Calculated properties

[r2SCAN+rVV10] CaMoO6Se in P2_1: density = 4.14 g/cm³, energy above competing phases = 84 meV/atom, cohesive energy = 5.17 eV/atom
[DFT (r2SCAN)] SnZnCs2Te4 in I-42m: density = 5.09 g/cm³, energy above competing phases = 10 meV/atom, cohesive energy = 2.69 eV/atom
[DFT (r2SCAN)] ZnYCsSe3 in Cmcm: density = 4.75 g/cm³, energy above competing phases = -32 meV/atom, cohesive energy = 3.98 eV/atom; vs expt.: density = 4.864 g/cm³ (orthorhombic, single crystal, 153 K, X-ray density)
[DFT (r2SCAN)] NiCaAs in P6_3/mmc: density = 4.98 g/cm³, energy above competing phases = -17 meV/atom, cohesive energy = 4.11 eV/atom, states at Fermi level = 0.63 per eV per atom
[DFT (PBE)] U2Si in C2/m: density = 14.36 g/cm³, energy above competing phases = -26 meV/atom, cohesive energy = 6.02 eV/atom, states at Fermi level = 1.85 per eV per atom
[LAK] BaLiP in P6_3/mmc: density = 3.72 g/cm³, energy above competing phases = -44 meV/atom
[DFT (r2SCAN)] chalcopyrite LiInSe2 in I-42d: density = 4.41 g/cm³, cohesive energy = 3.31 eV/atom; vs expt.: LiInSe2 (orthorhombic, Pna21): density = 4.47 g/cm³
[DFT (r2SCAN)] Be2Y2SiO7 in P-42_1m: density = 4.42 g/cm³, energy above competing phases = -18 meV/atom, cohesive energy = 6.81 eV/atom; vs expt.: density = 4.28 g/cm³